Simulation summary

1. NaBC in P63/mmc, (11-20) surface, 4.2 Å film: PBEsol calculated min. direct gap 0.837 eV
2. GeSi13 in C2, neutral H_i, in the germanium-rich limit, using a cell of 56 atoms: PET-OMat-S (machine-learned potential) formation enthalpy 1.3 eV
3. K2NiF4-type Ca2SiO4 in I4/mmm, (100) facet, 5.3 Å slab: PBEsol ionization energy 4.0 eV
4. LuPdAl in P-62m, (10-10) surface, 18.6 Å film: BEEF-vdW density of states within about 0.2 eV of the Fermi energy 0.685 states/eV per atom
5. CrTaB4 in P6/mmm, (11-20) facet, 4.6 Å slab: PBEsol+DMFT calculated E_gap 0.0 eV
6. CoYC in P42/mmc, N_C, substitution level 1/8: HSE06 density of states within about 0.4 eV of the Fermi energy 0.159 states/eV per atom, spin polarization near E_F -14.56 %, largest local spin magnetic moment μ_spin 1.960 μB
7. In6Y in P4/nbm, (101) facet, 7.7 Å slab: HSE06 (remark: doubtful: it includes the strain energy of another functional's geometry) E_surf 0.5 J/m^2
8. Nb9Ta in P4/mmm, (110) facet, 6.9 Å slab: HSE12s (remark: doubtful) density of states within about 0.2 eV of the Fermi energy 1.107 states/eV per atom